Computed values

- aqueous conversion of [Cu(C3H4N2)2(H2O)4]²⁺ (octahedral, doublet, ligand bound by 2 ring N, protonated at ring N ×2) to [Cu(C3H4N2)2(H2O)3]²⁺ (square pyramidal, doublet, ligand bound by 2 ring N, protonated at ring N ×2), balanced by liquid water; ligand, in any protonation state: imidazole: LC-ωPBE-D3(BJ)/SMD//B3LYP-D4 with no outer waters (remark: not checked against measurements) standard Gibbs free energy change at 25 °C -5.3 kJ/mol
- aqueous conversion of [Ru(OH)4(H2O)2] (octahedral, triplet) to [Ru(OH)4(H2O)2] (octahedral, singlet): PBE0-D3(BJ)/SMD//B3LYP-D4 with no outer waters (remark: not checked against measurements) standard Gibbs free energy change at 25 °C 33.4 kJ/mol
- aqueous conversion of [MoO3(C6H4NO2)(H2O)]⁻ (distorted octahedral, singlet, ligand bound by 1 carboxyl O and 1 ring N) to [MoO3(C6H4NO2)]⁻ (trigonal bipyramidal, singlet, ligand bound by 1 carboxyl O and 1 ring N), balanced by liquid water; ligand, in any protonation state: picolinate: PBE0-D3(BJ)/SMD//B3LYP-D4 with no outer waters (remark: not checked against measurements) standard Gibbs free energy change at 25 °C -10.0 kJ/mol
- aqueous conversion of [Bi(NH3)5(H2O)2]³⁺ (distorted pentagonal bipyramidal, singlet) to [Bi(NH3)5(H2O)]³⁺ (octahedral, singlet), atom balance closed with H2O(liq): PBE0-D3(BJ)/SMD//B3LYP-D4 with no outer waters (remark: not checked against measurements) standard Gibbs free energy change at 25 °C -6.3 kJ/mol
- aqueous conversion of [Zn(HO2)3(H2O)2]⁻ (trigonal bipyramidal, singlet, ligand bound by 3 O, protonated at O ×3) to [Zn(HO2)(H2O2)2(OH)2]⁻ (trigonal bipyramidal, singlet, ligand bound by 1 O and 2 OH, protonated at O ×3 and coordinated O ×2), balanced by liquid water; ligand, in any protonation state: peroxide: LC-ωPBE-D3(BJ)/SMD//B3LYP-D4 with no outer waters (remark: not checked against measurements) standard Gibbs free energy change at 25 °C -10.1 kJ/mol
- aqueous conversion of [Zn(C7H6N2)(OH)(H2O)2]⁺ (tetrahedral, singlet, ligand bound by 1 ring N, protonated at ring N) to [Zn(C7H6N2)(OH)(H2O)3]⁺ (trigonal bipyramidal, singlet, ligand bound by 1 ring N, protonated at ring N), balanced by liquid water; ligand, in any protonation state: benzimidazole: r2SCAN-D4/SMD//B3LYP-D4 with no outer waters (remark: not checked against measurements) standard Gibbs free energy change at 25 °C 1.9 kJ/mol
- aqueous conversion of [TiO(HPO4)(H2O)4] (distorted octahedral, singlet, ligand bound by 1 phosphoryl O, protonated at phosphoryl O) to [Ti(HPO4)(OH)2(H2O)2] (octahedral, singlet, ligand bound by 2 phosphoryl O, protonated at phosphoryl O), balanced by liquid water; ligand, in any protonation state: phosphate: PBE0-D3(BJ)/SMD//B3LYP-D4 with no outer waters (remark: not checked against measurements) standard Gibbs free energy change at 25 °C -11.1 kJ/mol
- the aqueous conversion of [TiO(OH)4]²⁻ (distorted square pyramidal, singlet) to [Ti(OH)6]²⁻ (octahedral, singlet), balanced by liquid water: ωB97M-V/SMD//B3LYP-D4 with no outer waters (remark: not checked against measurements) standard Gibbs free energy change at 25 °C 21.9 kJ/mol
- aqueous conversion of [Ni(C7H5N2)(H2O)5]⁺ (octahedral, triplet, ligand bound by 1 ring N) to [Ni(C7H6N2)(OH)(H2O)3]⁺ (square pyramidal, triplet, ligand bound by 1 ring N, protonated at ring N), balanced by liquid water; ligand, in any protonation state: benzimidazole: r2SCAN-D4/SMD//B3LYP-D4 with no outer waters (remark: not checked against measurements) standard Gibbs free energy change at 25 °C 15.6 kJ/mol
- aqueous conversion of [In(C2H3O3)(H2O)4]²⁺ (octahedral, singlet, ligand bound by 1 alcohol OH and 1 carboxyl O, protonated at coordinated alcohol O) to [In(C2H3O3)(H2O)5]²⁺ (pentagonal bipyramidal, singlet, ligand bound by 2 carboxyl O, protonated at alcohol O), balanced by liquid water; ligand, in any protonation state: glycolate: r2SCAN-D4/SMD//B3LYP-D4 with no outer waters (remark: not checked against measurements) standard Gibbs free energy change at 25 °C -4.9 kJ/mol
- the aqueous conversion of [NbO(O2)(OH)3(H2O)]²⁻ (distorted pentagonal bipyramidal, singlet, ligand bound by 2 O) to [NbO(O2)(OH)3]²⁻ (pentagonal pyramidal, singlet, ligand bound by 2 O), balanced by liquid water; ligand, in any protonation state: peroxide: LC-ωPBE-D3(BJ)/SMD//B3LYP-D4 with no outer waters (remark: not checked against measurements) standard Gibbs free energy change at 25 °C -8.0 kJ/mol
- the aqueous conversion of [La(C2H4O7P2)(H2O)5]⁻ (distorted dodecahedral, singlet, ligand bound by 3 phosphoryl O, protonated at alcohol O) to [La(C2H5O7P2)(OH)(H2O)6]⁻ (capped square antiprismatic, singlet, ligand bound by 2 phosphoryl O, protonated at alcohol O and phosphoryl O), balanced by liquid water; ligand, in any protonation state: 1-hydroxyethane-1,1-diphosphonate: ωB97M-V/SMD//B3LYP-D4 with no outer waters (remark: not checked against measurements) standard Gibbs free energy change at 25 °C 29.1 kJ/mol